First-principles data

We ran DFT (LDA) on tetragonal Ta2WNi (space group P4/mmm, tetragonal) and found that its density of states within about 0.2 eV of the Fermi level is 0.959 states/eV per atom and its mean Fermi velocity is 3.214 10⁵ m/s.

We ran DFT-PBEsol on Co4Ni (space group Immm) (+2.4% biaxial strain in the (100) plane) and found that its density of states within about 0.2 eV of the Fermi level is 1.119 states/eV per atom, its spin polarisation near the Fermi level is -72.90 %, its largest spin moment on one atom is 1.728 μB, its energy relative to the unstrained cell is 16.59 meV/atom and its mean in-plane stress, positive in tension is 10.22 GPa.

When face-centered cubic Pd is calculated with vdW-DF3-opt1, the density of states within about 0.2 eV of the Fermi level is 2.255 states/eV per atom and the mean Fermi velocity is 2.877 10⁵ m/s.

When monoclinic CuInAg (space group P21/m, monoclinic) is calculated with hybrid DFT (HSE06), the density of states within about 0.2 eV of the Fermi level is 0.214 states/eV per atom.

When tetragonal CaPt2B2C (space group I4/mmm, tetragonal) (lattice fixed to that of SrPt2B2C) is calculated with AM05, the density of states within about 0.2 eV of the Fermi level is 0.140 states/eV per atom.

We ran mBEEF on SmGaSe2 (space group Pm) and found that its density of states within about 0.2 eV of the Fermi level is 0.731 states/eV per atom, its mean Fermi velocity is 1.859 10⁵ m/s, its spin polarisation near the Fermi level is 61.17 % and its largest spin moment on one atom is 5.380 μB.

We ran vdW-DF3-opt2 on rhombohedral SrCaF2 (space group R-3m, rhombohedral) and found that its density of states within about 0.2 eV of the Fermi level is 0.245 states/eV per atom.

We ran rMGGAC on cubic SrPd4Ag (space group F-43m, cubic) and found that its density of states within about 0.2 eV of the Fermi level is 0.639 states/eV per atom.

When tetragonal MnCuN (space group P4/nmm, tetragonal) (under 12 GPa pressure) is calculated with r2SCAN-L, the density of states within about 0.2 eV of the Fermi level is 0.358 states/eV per atom, the spin polarisation near the Fermi level is 23.57 % and the largest spin moment on one atom is 2.658 μB.

When tetragonal Sc2RuPd (space group P4/mmm, tetragonal) is calculated with DFT (r2SCAN), the density of states within about 0.2 eV of the Fermi level is 0.275 states/eV per atom and the mean Fermi velocity is 5.478 10⁵ m/s.

We ran r2SCAN+SOC on rhombohedral Mo2Ru4IrAl (space group R-3m, rhombohedral) and found that its density of states within about 0.2 eV of the Fermi level is 0.256 states/eV per atom.

We ran DFT (r2SCAN) on hexagonal LaPtAs (space group P-6m2, hexagonal) and found that its density of states within about 0.2 eV of the Fermi level is 0.325 states/eV per atom, its mean Fermi velocity is 3.435 10⁵ m/s, its Drude plasma energy (mean over directions) is 2.378 eV, its Drude plasma energy (in the basal plane) is 2.558 eV, its Drude plasma energy (along c) is 1.970 eV and its resistivity times mean free path, ρλ (mean over directions) is 37.54 10⁻¹⁶ Ω m².

When Hf3Te2 (space group I4/mmm) is calculated with optPBE-vdW, the density of states within about 0.2 eV of the Fermi level is 0.558 states/eV per atom.

When tetragonal Ti3AuAl2 (space group P4/mmm, tetragonal) is calculated with optPBE-vdW, the density of states within about 0.2 eV of the Fermi level is 0.966 states/eV per atom, the shear modulus (Hill average) is 58.82 GPa, the Young's modulus (Hill average) is 151.6 GPa, the elastic constant C11 is 169.2 GPa, the elastic constant C12 is 89.15 GPa and the elastic constant C13 is 96.51 GPa.

We ran WC on monoclinic Sr4CdCuP2As2 (space group Pm, monoclinic) and found that its density of states within about 0.2 eV of the Fermi level is 0.400 states/eV per atom.

We ran rMS-RPBEl on orthorhombic ScInZr2O4 (space group Cmmm, orthorhombic) and found that its density of states within about 0.2 eV of the Fermi level is 0.407 states/eV per atom.

We ran HISS on tetragonal CaTiPt2Ge (space group I-4m2, tetragonal) and found that its density of states within about 0.2 eV of the Fermi level is 0.550 states/eV per atom, its shear modulus (Hill average) is 22.82 GPa, its Young's modulus (Hill average) is 64.66 GPa, its elastic constant C11 is 132.1 GPa, its elastic constant C12 is 122.0 GPa and its elastic constant C13 is 120.7 GPa.

We ran TM on HfNb3P2 (space group I4mm) and found that its density of states within about 0.2 eV of the Fermi level is 0.580 states/eV per atom.

We ran TM on orthorhombic RuCu3 (space group Pmmm, orthorhombic) and found that its density of states within about 0.2 eV of the Fermi level is 0.726 states/eV per atom and its mean Fermi velocity is 3.923 10⁵ m/s.

When hexagonal ZrIrAl (space group P63/mmc, hexagonal) is calculated with rev-vdW-DF2, the density of states within about 0.2 eV of the Fermi level is 0.446 states/eV per atom.

We ran DFT-PBEsol on TaNiAl (space group Imma) (on the lattice of TaAgAl) and found that its density of states within about 0.2 eV of the Fermi level is 1.152 states/eV per atom.

When Sc2NiAg (space group P4/mmm) is calculated with DFT (r2SCAN), the density of states within about 0.2 eV of the Fermi level is 0.721 states/eV per atom, the mean Fermi velocity is 4.736 10⁵ m/s, the Drude plasma energy (mean over directions) is 5.585 eV, the Drude plasma energy (in the basal plane) is 5.591 eV, the Drude plasma energy (along c) is 5.571 eV and the resistivity times mean free path, ρλ (mean over directions) is 8.801 10⁻¹⁶ Ω m².

We ran LDA (VWN) on tetragonal MnOsAl (space group P4/nmm, tetragonal) (under uniaxial strain of -2% in the [100] direction) and found that its density of states within about 0.2 eV of the Fermi level is 0.871 states/eV per atom.

We ran DFT (LDA) on orthorhombic CuZn2Ga (space group Pmm2, orthorhombic) and found that its density of states within about 0.2 eV of the Fermi level is 0.224 states/eV per atom and its mean Fermi velocity is 10.01 10⁵ m/s.

We ran PBEsol+SOC on trigonal CoCu2In2 (space group P3m1, trigonal) (under 4 GPa pressure) and found that its density of states within about 0.2 eV of the Fermi level is 0.713 states/eV per atom and its largest orbital moment on one atom, in size is 0.040 μB.

When Hf2SnC MAX phase (space group P63/mmc, hexagonal) is calculated with SOGGA, the density of states within about 0.2 eV of the Fermi level is 0.359 states/eV per atom.

We ran hybrid DFT (HSE06) on orthorhombic TiWAl (space group Cmcm, orthorhombic) and found that its density of states within about 0.2 eV of the Fermi level is 0.451 states/eV per atom.

We ran r2SCAN+SOC on trigonal TaPtS3Se (space group P3m1, trigonal) and found that its density of states within about 0.2 eV of the Fermi level is 0.342 states/eV per atom.

When trigonal Ga3NAs2 (space group P3m1, trigonal) (+1.2% (10-10) biaxial strain) is calculated with DFT-PBEsol, the density of states within about 0.2 eV of the Fermi level is 0.100 states/eV per atom, the energy relative to the unstrained cell is 2.443 meV/atom and the mean in-plane stress, positive in tension is 1.799 GPa.

When trigonal TaWS3Te (space group P3m1, trigonal) (under uniaxial strain of +1% in the [1-100] direction) is calculated with HSE06+D3(BJ), the density of states within about 0.2 eV of the Fermi level is 0.339 states/eV per atom, the energy relative to the unstrained cell is 1.262 meV/atom and the uniaxial stress, positive in tension is 2.175 GPa.

When tetragonal HfTiMoPd (space group P4mm, tetragonal) is calculated with vdW-DF3-opt2, the density of states within about 0.2 eV of the Fermi level is 0.653 states/eV per atom and the mean Fermi velocity is 3.645 10⁵ m/s.

When tetragonal TaNi2Ga (space group P4/mmm, tetragonal) is calculated with AM05, the density of states within about 0.2 eV of the Fermi level is 0.688 states/eV per atom and the mean Fermi velocity is 4.723 10⁵ m/s.